At the r2SCAN+rVV10 level, Pa-3 PdAs2(111) on a Fddd TiSi2(010) substrate shows a work of separation of 2.65 J/m², a shortest distance across of 2.42 Å and a contact potential of 0.151 eV.
According to r2SCAN+rVV10, I-4 InPS4(100) on a C2/m Ga2O3(100) substrate has a work of separation of 0.214 J/m², a shortest distance across of 2.90 Å and an interface dipole of -0.401 eV.
According to r2SCAN+rVV10, Fm-3m CaF2(110) on a P2_1/c Sr2B2O5(001) substrate has a work of separation of 1.59 J/m², a shortest distance across of 2.26 Å and an interface dipole of -0.244 eV.
According to r2SCAN+rVV10, P42/mnm MoO2(101) on R-3m Ba3P2O8(0001) (remark: this method failed a lab check: work of separation) has a work of separation of 0.714 J/m².
According to r2SCAN+rVV10, Im-3m Mo(110) on an I222 Ag2BaSnSe4(100) substrate (remark: this method failed a lab check: work of separation) has a work of separation of 2.19 J/m².
According to r2SCAN+rVV10, P-6m2 MoP(10-10) on a Fm-3m CaS(100) substrate (remark: this method failed a lab check: work of separation) has a work of separation of 0.614 J/m².
At the r2SCAN+rVV10 level, P-4m2 AlGaAs2(112) [zincblende (110)] on a Cmcm InBr(110) substrate shows a work of separation of 0.667 J/m², a shortest distance across of 2.40 Å and an interface dipole of 0.236 eV.
At the r2SCAN+rVV10 level, P-3m1 MgI2(0001) on a F-43m GaAs(111)A substrate, lattice match 2 shows a work of separation of 0.287 J/m², a shortest distance across of 3.43 Å and an interface dipole of -0.542 eV.
According to r2SCAN+rVV10, Pm-3m ScRh3(111) on a Fm-3m Cu(111) substrate, lattice match 3 has a work of separation of 3.48 J/m², a shortest distance across of 2.45 Å and a contact potential of -0.588 eV.
At the r2SCAN+rVV10 level, R-3m GaGeTe(0001) on an I4/mmm Ba2ZrO4(001) substrate shows a work of separation of 0.287 J/m², a shortest distance across of 3.38 Å and an interface dipole of 0.517 eV.
According to r2SCAN+rVV10, Fm-3m LuS(100) on an I-4 ZnGa2S4(100) substrate (remark: this method failed a lab check: work of separation) has a work of separation of 1.23 J/m².
According to r2SCAN+rVV10, P6_3/mmc Pt2B(0001) on a Cmc2_1 Si2N2O(010) substrate (remark: this method failed a lab check: work of separation) has a work of separation of 2.46 J/m².
At the r2SCAN+rVV10 level, Fm-3m Na2Se(111) on F-43m ZnSe(111)A, fit 3 shows a work of separation of 0.510 J/m², a shortest distance across of 2.65 Å and an interface dipole of -2.00 eV.
According to r2SCAN+rVV10, Cmcm Y3Ge4(001) on Amm2 BaTiO3(010) (remark: this method failed a lab check: work of separation) has a work of separation of 1.71 J/m².
At the r2SCAN+rVV10 level, Pm-3m HoHg(111) on a Fm-3m Cu(111) substrate shows a work of separation of 2.65 J/m², a shortest distance across of 2.62 Å and a contact potential of -0.815 eV.
At the r2SCAN+rVV10 level, R-3c InF3(01-12) on a P-4m2 Ga2AsP(100) [zincblende (110)] substrate shows a work of separation of 0.823 J/m², a shortest distance across of 1.90 Å and an interface dipole of 0.224 eV.
According to r2SCAN+rVV10, P6_3/mmc V2AlC(0001) on a P6/mmm MgB2(0001) substrate, lattice match 2 has a work of separation of 5.97 J/m², a shortest distance across of 2.08 Å and a contact potential of -0.822 eV.
At the r2SCAN+rVV10 level, Fm-3m Au(110) on a R-3m KLaTe2(0001) substrate, lattice match 3 (remark: this method failed a lab check: work of separation) shows a work of separation of 0.359 J/m².
At the r2SCAN+rVV10 level, R-3m AgScO2(0001) on a P6_3/mmc MoTe2(0001) substrate shows a work of separation of 1.10 J/m², a shortest distance across of 2.56 Å and an interface dipole of -0.456 eV.
At the r2SCAN+rVV10 level, Au(111) on top of MgO(001) (rock salt structure) (remark: this method failed a lab check: a work of adhesion's change between two substrates) shows a work of separation of 0.760 J/m², a work of adhesion (at most twice the metal's surface energy) of 0.762 J/m² and a contact angle of 112 degrees. Experiment gives Au on MgO a work of adhesion of 0.67 J/m² ((100) face, solid metal particles, ultrahigh vacuum, HRTEM particle shape).
At the r2SCAN+rVV10 level, Fm-3m Pt(111) on a P2/c InTaO4(110) substrate (remark: this method failed a lab check: work of separation) shows a work of separation of 1.40 J/m².
At the r2SCAN+rVV10 level, Ni(001) on AlF3(11−20) (rhombohedral trifluoride structure) (remark: this method failed a lab check: a work of adhesion's change between two substrates) shows a work of separation of 0.500 J/m², a work of adhesion (at most twice the metal's surface energy) of 0.503 J/m² and a contact angle of 146 degrees.
At the r2SCAN+rVV10 level, I4_1/a CaMoO4(001) on a R-3m SnSb2Te4(0001) substrate shows a work of separation of 0.277 J/m², a shortest distance across of 3.15 Å and an interface dipole of 0.259 eV.
According to r2SCAN+rVV10, I4/mmm PbF4(001) on a Fd-3m ZnGa2O4(100) substrate has a work of separation of 1.93 J/m², a shortest distance across of 1.87 Å and an interface dipole of 0.158 eV.